Computed values

Within r2SCAN-D4//ωB97X-D3(BJ), the gas-phase ion-pair formation e⁻ + RhMeCl → RhMe⁺ + Cl⁻ + e⁻ (remark: not checked against measurements) is found to have a thermochemical threshold energy at 0 K of 7.88 eV.
Within ωB97M-V//ωB97X-D3(BJ), the gas-phase ion-pair formation e⁻ + InCl3(NHMe2) → InCl3⁻ + HNMe2⁺ + e⁻ (remark: not checked against measurements) is found to have a thermochemical threshold energy at 0 K of 7.28 eV.
Within r2SCAN-D4//ωB97X-D3(BJ), the gas-phase dissociative electron attachment e⁻ + WCp2H → WCp2 + H⁻ (remark: not checked against measurements) is found to have a thermochemical threshold energy at 0 K of 2.35 eV.
the gas-phase dissociative ionization e⁻ + TiCl3(NHMe) → TiCl2(NHMe)⁺ + Cl + 2 e⁻ was studied in ωB97M-V//ωB97X-D3(BJ) (remark: not checked against measurements), where its thermochemical threshold energy at 0 K equals 11.86 eV.
the gas-phase DEA reaction MoF₂Cl₄ + e⁻ → MoFCl₄ + F⁻ was studied in ωB97M-V//ωB97X-D3(BJ) (remark: not checked against measurements), where its thermochemical threshold energy at 0 K equals -0.70 eV.
the gas-phase dissociative ionization e⁻ + C2F5Cl → C2F5 + Cl⁺ + 2 e⁻ (parent molecule: chloropentafluoroethane) was studied in r2SCAN-D4//ωB97X-D3(BJ), where its thermochemical threshold energy at 0 K equals 16.52 eV.
Within B2GP-PLYP-D3(BJ)//ωB97X-D3(BJ), the gas-phase dissociative ionization e⁻ + Ta(OEt)5 → Ta(OEt)4 + OEt⁺ (rearranged) + 2 e⁻ (remark: not checked against measurements) is found to have a thermochemical threshold energy at 0 K of 10.92 eV.
Within PBE0-D3(BJ)//ωB97X-D3(BJ), the gas-phase ion-pair formation e⁻ + RhCp(C4H6) → RhCp⁻ + 1,3-C4H6⁺ + e⁻ (ligand: butadiene) (remark: not checked against measurements) is found to have a thermochemical threshold energy at 0 K of 11.34 eV.
the gas-phase dissociative ionization e⁻ + Sn(OMe) → Sn⁺ + OCH3 + 2 e⁻ was studied in CCSD(T)//ωB97X-D3(BJ) (remark: not checked against measurements), where its thermochemical threshold energy at 0 K equals 10.31 eV.
Within CCSD(T)//ωB97X-D3(BJ), the gas-phase dissociative ionization e⁻ + ReO3 → ReO2⁺ + O + 2 e⁻ (remark: not checked against measurements; some of this molecule's thresholds have a large triples correction; a ground state's spin is unsure) is found to have a thermochemical threshold energy at 0 K of 15.70 eV.
Within B2GP-PLYP-D3(BJ)//ωB97X-D3(BJ), the gas-phase ion-pair formation e⁻ + GeMe(NMe2) → Ge(NMe2)⁺ + CH3⁻ + e⁻ (remark: not checked against measurements) is found to have a thermochemical threshold energy at 0 K of 9.09 eV.
the gas-phase ion-pair formation e⁻ + PH2(OiPr) → PH(OiPr)⁺ + H⁻ + e⁻ was studied in B2GP-PLYP-D3(BJ)//ωB97X-D3(BJ) (remark: not checked against measurements), where its thermochemical threshold energy at 0 K equals 10.17 eV.